Calculated properties

RbKMnF6 [F-43m] by HSE06 => a 8.478 Å, mass density 3.199 g cm⁻³, mean nearest-neighbour distance 2.072 Å, minimum nearest-neighbour distance 1.802 Å
Ag2Al [Cm], (010) surface, 5.8 Å film by LDA (remark: doubtful: it includes the strain energy of another functional's geometry) => surface energy γ 1.38 J/m2
AlGaS2I2 [Pc] by BEEF-vdW => volume 32.8 Å³/atom
TaNb2Al [P4/mmm] by optB88-vdW => average DOS within approximately ±0.4 eV of the Fermi level 0.724 states/eV per atom